Crystal & Space group & Functional & Remark & Highest phonon wavenumber at q = 0 (without LO–TO splitting) [cm-1] \\
\hline
InAlB2N4 & P3m1 & DFT-PBEsol & without LO-TO splitting & 1212 \\